Task: estimate the hybrid DFT (HSE06) result for the B–C complex (B_{Si}–C_{i}) in 4H-SiC (4H polytype, charge 0, spin 1/2, on the hexagonal site of Si, about Cs symmetry, nucleus: C with 1 B at 1.46 Å and 2 C at 1.52 Å, part of the defect and with the most spin).
Answer: principal ¹³C hyperfine value (smallest in size) 22.9 MHz, principal ¹³C hyperfine value (middle in size) 25.0 MHz, principal ¹³C hyperfine value (largest in size) 207 MHz and core-polarization part of the isotropic ¹³C hyperfine coupling -72.2 MHz

Q: What does r²SCAN+rVV10 give for a free-standing (110) film of 3 cation layers cut from zinc blende (F-43m) AlN (indexed on a 4.4 × 4.4 × 4.4 Å cell, bare) (remark: not checked against measurements)?
A: The mean bond length in cation layer 1 (counted from the surface, mean of both faces) is 1.810 Å and the mean bond length in cation layer 2 (counted from the surface, mean of both faces) is 1.890 Å.

Q: What does B2GP-PLYP-D3(BJ)//ωB97X-D3(BJ) give for the gas-phase dissociative ionization e⁻ + NEt3 → CH3CH2N(CH2CH2)CH2CH3 + H⁺ + 2 e⁻ (parent molecule: triethylamine) (remark: this method's mean absolute error is over its lab check's limit)?
A: The thermochemical threshold energy at 0 K is 17.76 eV.

Task: estimate the optB88-vdW//r²SCAN+rVV10 result for the reaction Mo(CO)5* + H2 → Mo(CO)4(H2)* + CO on Cu2O(100) with 5.6 bridging OH per nm² (a model of copper's native oxide), carrying the product of Mo(CO)6 → Mo(CO)5* + CO (1.43 nm² of surface per supercell) (remark: not checked against measurements).
Answer: reaction energy (from the separated reactants to the adsorbed products) 0.90 eV, reaction energy (from the separated reactants to the separated products) 1.20 eV and desorption energy of the gaseous product 0.30 eV

Q: What does r²SCAN+rVV10 give for a top Mn atom (originally bonded to 5 Cl) on MnCl2 surface with (10-14) orientation (periodic surface cell, 1.58 nm² in area)?
A: The Bader charge of the Mn atom is 1.41 e and the length of the Mn atom's shortest bond to the surface is 2.41 Å.

Q: What does HSE06-D3(BJ)//r²SCAN+rVV10 with a CCSD(T) cluster correction give for the etch step (*O)3Si(CF3) + HF(g) + H2O(g) → (*O)2SiF(CF3) + *OH + H2O(g) (HF breaking the Si-O back bond, with H2O as the proton's relay) on α-cristobalite SiO2(101) slab terminated by 4.9 single Si–OH groups per nm² of surface (simulation box with 1.63 nm² in-plane area) (remark: not checked against measurements; a better way to the gas may need less; the product is barely a minimum)?
A: The desorption energy of the gaseous product is 0.63 eV.

Task: estimate the HSE06 on r²SCAN geometries result for a Zn atom (bonded to 3 O; to 4 O without the defect; 2.25 Å from the defect) at an O vacancy (charge 0; the missing O was bonded to 2 Ga and 1 Zn; nearest metals Ga at 1.5 Å, Ga at 1.7 Å, Zn at 2.2 Å, Ga at 3.2 Å and Ga at 3.3 Å) in amorphous Ga-Zn oxide (Ga:Zn = 2:1) (remark: such values missed their lab check; a learned potential made the glass).
Answer: quadrupole coupling C_Q of ⁶⁷Zn 45.7 MHz

Q: What does ωB97M-V/SMD//B3LYP-D4 give for the Si–Br cleavage reaction of SiH3-Br with HF2⁻ in water (explicit solvation by 3 further H2O, 1 mol dm⁻³ etchant, by an associative mechanism) (remark: this method missed its lab check; rough, as its top isn't a saddle)?
A: The Gibbs energy barrier at 25 °C (largest rise from the reactants or any minimum reached first) is 28.6 kJ/mol and the log10 of the Eyring rate per bond in s⁻¹ (25 °C, 1 mol/L of etchant) is 7.8.

Task: estimate the DFT (r2SCAN) result for TiN [Fm-3m, no. 225] (biaxial tension, ε_xx = ε_yy, σ_zz = 0, z ⊥ (111)) (remark: past the first instability in r2SCAN).
Answer: strain normal to the plane (at 10% biaxial strain) -5.7 %, strain normal to the plane (at 12% biaxial strain) -6.9 %, strain normal to the plane (at 14% biaxial strain) -8.2 %, strain normal to the plane (at 16% biaxial strain) -9.7 %, strain normal to the plane (at 18% biaxial strain) -11.9 % and strain normal to the plane (at 19% biaxial strain) -13.4 %

Q: What does RPBE on rescaled r²SCAN geometries give for the F_Al–N_i pair (with F off-center) in Al [Fm-3m, no. 225] (2.69 Å pair in a 108-site cell, first shells of 3 Al for F and 4 Al for N, 1 host atom common to both) (remark: not checked against measurements; takes r2SCAN's k-mesh correction, which is too large for this functional; may include binding to the vacancy beside F; the interaction reaches far, so further shells and periodic images may matter)?
A: The binding energy (positive if they attract) is 0.334 eV.

Task: estimate the HSE06-D3(BJ)//r²SCAN+rVV10 result for the reaction Co* + 2 Cl* + CH3CN(g) → Co vacancy + CoCl2(CH3CN)(g) at a top Co atom (originally bonded to 5 Cl) on CoCl2 surface with (10-14) orientation (periodic surface cell, 1.49 nm² in area) (remark: not checked against measurements).
Answer: overall reaction energy per atom removed 2.10 eV

Task: estimate the PBEsol + Boltzmann transport with a constant relaxation time result for CsCl-type LaIn [Pm-3m, no. 221] (r2SCAN lattice parameters and atomic positions) (remark: the same calculation in r2SCAN missed its lab check on Hall coefficients for a constant mean free path; the lattice has imaginary phonons at 295 K in one or more functionals; the mean Hall coefficient's sign depends on the scattering that is assumed).
Answer: ordinary weak-field Hall coefficient at 295 K (negative if electron-like) -12.9 ×10⁻¹⁰ m³/C

Q: What does DFT (r2SCAN) give for O-doped Σ11 (113)[1-10] symmetric tilt grain boundary in bcc Mo (on the Mo site under the strongest compression, 1 solute/0.99 nm²) (remark: this method missed its lab check; the solute relaxes over 1 Å off that site)?
A: The segregation energy from an interstitial site in bulk Mo (negative if bound) is -1.85 eV.

Q: What does r²SCAN+rVV10 on rescaled PBEsol geometries give for a (331) slab of CoSi2 (fluorite structure, unreconstructed, vicinal to (111), terraces terminated by a complete Si-Co-Si trilayer, second most stable edge termination in PBEsol at mid-range chemical potentials, lowest-coordinated atom 4-fold Si, Si excess of 1 per period relative to bulk plus terraces) (remark: not checked against measurements)?
A: The surface energy (chemical potentials midway between the pure elements' limits) is 2.48 J/m².

Q: What does DFT (r2SCAN) give for an In atom (bonded to 5 O at 2.09 to 2.18 Å) in a-InGaZnO (In:Ga:Zn = 3:1:1) (quenched, defect-free, sample ID 3) (remark: such values missed their lab check, which had only other elements; a learned potential made the glass)?
A: The quadrupole coupling C_Q of ¹¹⁵In is 140 MHz and the field-gradient asymmetry η is 0.30.

Task: estimate the DFT-PBEsol result for complex of one Al atom on an La site and one La vacancy in Al2La [Fd-3m, no. 227] (remark: the same calculation in r2SCAN missed its lab check on diffusion in compounds).
Answer: migration barrier 1.26 eV and activation energy of diffusion, formation plus migration (stoichiometric crystal at 300 °C) 4.23 eV

Q: What does r²SCAN+rVV10//rev-vdW-DF2 give for the reaction Rh(cod)Cp(g) + 69/2 H2O2(g) → Rh(s) + 13 CO2(g) + 43 H2O(g) (cod: 1,5-cyclooctadiene) (remark: this method missed its lab check, putting depositions too far uphill)?
A: The electronic reaction energy is -110.64 eV, the reaction free energy with each gas at 1 bar (200 °C) is -124.80 eV, the reaction free energy with each gas at 1 bar (300 °C) is -127.61 eV and the reaction free energy with each gas at 1 bar (400 °C) is -130.33 eV.

Task: estimate the optB88-vdW//r²SCAN+rVV10 result for the reaction Hf(NMe2)4 → C8H23HfN4* + H* (by C-H scission; Hf(NMe2)4 = tetrakis(dimethylamido)hafnium) at a full inhibitor layer of aniline (bound by aniline → C6H6N* + ½ H2; 2.0 per nm²), less one molecule per cell, on bare cobalt(0001) (1.47 nm² of surface per supercell) (remark: not checked against measurements; no path to this product was searched).
Answer: reaction energy (from the separated reactants to the adsorbed products) -1.53 eV

Q: What does RPBE give for a vacant O site near the interface of the HfO2/SiO2 stack on the (110) face of Si (0.5 Å into the amorphous SiO2 from interface 1, the upper (110) face of Si against SiO2, total charge 0, reaction: Si-Si + H2 → Si-H + H-Si) (remark: one path at one site in one model; not checked against measurements)?
A: The forward barrier is 1.09 eV, the reverse barrier is 1.78 eV and the reaction energy (final less initial state) is -0.69 eV.

Task: estimate the LAK on r²SCAN geometries result for an O atom (bonded to 1 Ga and 3 Zn; 3.86 Å from the defect) at interstitial H (charge -1; as H on metal; nearest metals Zn at 1.8 Å, In at 1.9 Å, Zn at 2.7 Å, Ga at 2.7 Å and In at 2.8 Å) in low-density amorphous structure of InGaZnO4 at 5.24 grams per cubic centimetre (remark: such values missed their lab check; a learned potential made the glass; usually not the lowest form at this charge; includes a lasting rearrangement of the glass).
Answer: quadrupole coupling C_Q of ¹⁷O -2.80 MHz

Q: What does RPBE on r²SCAN+rVV10 geometries give for one Sn atom on free-standing monolayer 1H-MoSe2 with a vacancy of one Mo and three of its Se neighbours (cut from the upper face) (remark: the same calculation in r2SCAN+rVV10 missed its lab check)?
A: The binding energy (at its deepest site, against the free atom, positive if bound) is 2.40 eV and the energy relative to an adatom on the pristine sheet (at its deepest site) is -1.82 eV.

Task: estimate the RPBE//r²SCAN+rVV10 result for the reaction Al* + 3 F* + H2(g) → Al vacancy + AlHF2(g) + HF(g) at a top Al atom (originally bonded to 5 F) on α-AlF3(11-20) (1.39 nm² cell) (remark: r2SCAN+rVV10 missed its lab check on which materials etch).
Answer: overall reaction energy per atom removed 3.66 eV

Q: What does transition-state theory on rev-vdW-DF2//r²SCAN+rVV10 give for the reaction [C5H7O2]* + Mo(cht)(CO)3 → [C5H7O2]Mo(cht)(CO)2* + CO (Mo(cht)(CO)3 = tricarbonyl(cycloheptatriene)molybdenum) at a full inhibitor layer of acetylacetone (enol) (bound by Hacac + OH* → C5H7O2* + H2O; 3.6 per nm²) on amorphous Al2O3 film surface with an areal OH density of 7.2/nm² (surface cell area 1.11 nm², p = 10 Pa) (remark: not checked against measurements; one patch of a glass that a learned potential made; the separated products may be too high; the slab has a lower form; with estimated vibrations)?
A: The Arrhenius activation energy of desorption of the gaseous product (250 °C) is 0.43 eV and the log10 of the rate constant of desorption of the gaseous product in s⁻¹ (250 °C) is 10.2.

Q: What does r²SCAN+rVV10 give for individual Na atom on a free-standing 1H-MoTe2 monolayer in which O occupies one Te site of the upper Te plane (adsorption from the upper side, 63 sheet atoms per supercell)?
A: The highest filled level relative to the vacuum (on the atom's side) is -3.98 eV and the lowest empty level relative to the vacuum (on the atom's side) is -3.57 eV.

Q: What does transition-state theory on r²SCAN+rVV10 (no better than guessing on published processes) give for the initial uptake of bis(cyclopentadienyl)dimethylhafnium after the inhibitor bis(dimethylamino)dimethylsilane (100 Pa; a layer with a one-molecule gap in each cell wherever it stays) on clean Cu(111) vs. amorphous SiO2 with 4.1 OH/nm² (partial pressure of the precursor: 10 Pa) (remark: this method missed its lab check on sticking probabilities; first steps on ideal surfaces, not a film's selectivity; one patch of a glass that a learned potential made; the limits are for a further step that takes 1 s or no time; the slab has a lower form; this approach missed its lab check on selectivity; uptake on Cu(111) may be too high; uptake on SiO2 is rough)?
A: The lower limit of log10 of the uptake rate on Cu(111) over that on SiO2 (150 °C) is -1.2, the lower limit of log10 of the uptake rate on Cu(111) over that on SiO2 (250 °C) is -2.3, the lower limit of log10 of the uptake rate on Cu(111) over that on SiO2 (350 °C) is -2.0, the upper limit of log10 of the uptake rate on Cu(111) over that on SiO2 (150 °C) is 3.6, the upper limit of log10 of the uptake rate on Cu(111) over that on SiO2 (250 °C) is 2.8 and the upper limit of log10 of the uptake rate on Cu(111) over that on SiO2 (350 °C) is 2.3.

Q: What does ωB97M-V//r²SCAN+rVV10 with a CCSD(T) cluster correction give for the reaction H* + H* → H2(g) (recombinative desorption; both atoms leave one Si atom) with both atoms from the first of two neighbouring top atoms that aren't dimerised (SiH-H and SiH-H) on H-covered Si(001)-2×1, strained by +1.5% in its plane (2.44 nm² cell) (remark: not checked against measurements)?
A: The reaction energy (to the separated products) is 1.95 eV and the reaction energy (to the adsorbed products, before desorption) is 2.12 eV.

Q: What does HISS give for an N dangling bond (backed by two Si) near the interface of Si3N4 on the polar faces of Al0.25Ga0.75N (4.8 Å into the amorphous Si3N4 from interface 2, the N face, (000-1), of Al0.25Ga0.75N against Si3N4, total charge 0, reaction: N• + H2 → N-H + H) (remark: one path at one site in one model; not checked against measurements)?
A: The forward barrier is 0.17 eV, the reverse barrier is 0.62 eV and the reaction energy (final less initial state) is -0.45 eV.

Q: What does r²SCAN+rVV10 give for a surface Ti atom (bonded to H and 8 Si; level with the adsorbate-free surface's top heavy atom) beside intact adsorbed trisilylamine on bare (001) surface of C54-TiSi2 (coverage = 0.64/nm2) (remark: the thin slab distorts; the surface is metastable, as it has a lower form; at best metastable, as a reacted form is lower; a bond of the surface opens)?
A: The bond length Ti-H is 2.05 Å, the shortest bond length Ti-Si is 2.56 Å and the longest bond length Ti-Si is 2.79 Å.

Q: What does PBE0-D3(BJ)//ωB97X-D3(BJ) give for SiH(CH3)3 + AlH3 → SiH2(CH3)2 + AlH2(CH3) (gas-phase ligand exchange) (remark: not checked against measurements)?
A: The activation enthalpy at 298 K (from separated reactants, singlet path) is 64.0 kJ/mol.

Task: estimate the ωB97X-D3(BJ) result for gaseous SiH2FCl⁺ (doublet, cation of: chlorofluorosilane).
Answer: largest Cl-Si-H angle 118 degrees, smallest F-Si-H angle 111 degrees, largest F-Si-H angle 117 degrees and H-Si-H angle 114 degrees

Task: estimate the RPBE//rev-vdW-DF2 result for the reaction W((CH3)3CN)2(N(CH3)2)* → W((CH3)3CN)(N(CH3)2)* + (CH3)3CN* on Si-terminated tetragonal WSi2(112) (remark: this method puts whole depositions too far uphill).
Answer: reaction energy (each species adsorbed separately) -0.72 eV

Q: What does r²SCAN+rVV10 with HSE06 band edges give for a Si-for-Se substitution (Si_{Se}) in alpha-As2Se3 (4e site, 2-fold As coordination, ⟨d⟩ = 2.43 Å) (remark: a charge may not be stable)?
A: The zero phonon line (hole capture at charge -1) is 1.11 eV, the relaxation energy (hole capture at charge -1) is 0.59 eV, the mean phonon energy (hole capture at charge -1) is 8 meV, the lower bound on the Huang Rhys factor (hole capture at charge -1) is 71.2, the classical barrier to nonradiative capture (hole capture at charge -1) is 0.11 eV and the emission width at 300 K (hole capture at charge -1) is 0.41 eV.